{"formula": "trigonal Ge₅Si₃", "sg": "P3m1, no. 156", "case": "+0.8% [1-100] uniaxial strain", "xc": "SevenNet-0 (machine-learned potential)", "atomic volume [Å^3/atom]": 22.4}
{"formula": "tetragonal Gd₂AuSn₄", "sg": "P-4m2, no. 115", "case": "+1.2% [100] uniaxial strain", "xc": "SevenNet-l3i5 (machine-learned potential)", "atomic volume [Å^3/atom]": 27.2}
{"formula": "trigonal MgZn₂S₃", "sg": "P3m1, no. 156", "case": "P = 2 GPa", "xc": "MACE-MPA-0 (machine-learned potential)", "atomic volume [Å^3/atom]": 20.6}
{"formula": "orthorhombic ScInGaN₃", "sg": "Imm2, no. 44", "case": "+2.4% (001) biaxial strain", "xc": "PET-OMat-S (machine-learned potential)", "atomic volume [Å^3/atom]": 14.3}